Calculated properties

Calculations on a neutral Ta vacancy (site 2 of 2) in Ta2WMoN4 (P2/m) (32-atom cell) with BEEF-vdW yield a D(E) averaged from about 0.4 eV below to about 0.4 eV above E<sub>F</sub> of 0.362 states/eV per atom. Calculations on a substitutional Mn impurity at the Hf site (13-fold site) in Hf<sub>5</sub>Te<sub>4</sub> (I4/m, tetragonal) (1 out of 15) with r²SCAN yield an a of 10.67 Å, a lattice parameter c of 3.832 Å, a ⟨d<sub>NN</sub>⟩ (dopant site, 13-fold coordination) of 3.254 Å and a relative variation of the volume per atom of 0.186 %. With optB88-vdW, we obtain for a (100)-oriented surface of Ir<sub>2</sub>Pt (I4/mmm, tetragonal) (6.8 Å thin film) (remark: doubtful: it includes the strain energy of another functional's geometry) an E<sub>surf</sub> of 2.78 J/m2. With HSE, we obtain for a (010)-oriented surface of ScSbTe<sub>3</sub> (Pnma, orthorhombic) (6.3 Å thin film) a calculated band-gap energy of 0.88 eV. With mTASK, we obtain for a substitutional Nb impurity at the Zr site in Mg<sub>2</sub>ZrTiN<sub>4</sub> (P2/m, monoclinic) (1 out of 4) a calculated widest band gap in the vicinity of the Fermi level of 1.176 eV and a calculated electronic gap between occupied and empty levels of 0.000 eV. With HSE, we obtain for ZrTi2Mn (P4/mmm) (remark: doubtful: it includes the strain energy of another functional's geometry) an enthalpy of formation of 0.26 eV per atom. Calculations on B<sub>4</sub>Te<sub>3</sub>SeS<sub>4</sub> (P1, triclinic) with r²SCAN+D3(BJ) (remark: doubtful: the cell and its end members may not have kept one structure) yield a ΔE<sub>mix</sub> vs. P-1 BSeS and P-1 BTeS of 2.123 meV atom⁻¹. Calculations on a neutral S vacancy in HfZrCS (R3m) (28-atom cell) with GGA-PBEsol yield a D(E) averaged from about 0.4 eV below to about 0.4 eV above E<sub>F</sub> of 0.237 states/eV per atom.